Crystal; Symmetry; Method; Computed direct band gap with SOC [eV]
RaSr3Sn2; Pmc21; r²SCAN; 0.42